formula; system; method; remark; spin-orbit correction to the Fermi energy measured from the conduction band minimum of the undoped host with rigid bands at the same electron density [eV]
SnO2:I (P42/mnm, 2.08% of the O sublattice, [I] = 1.1×10²¹ cm⁻³); periodic array of neutral dopants, at the undoped r2SCAN lattice, site symmetry m; r2SCAN meta-GGA; "not checked against measurements; another form is close in energy, and other methods may prefer it"; -0.001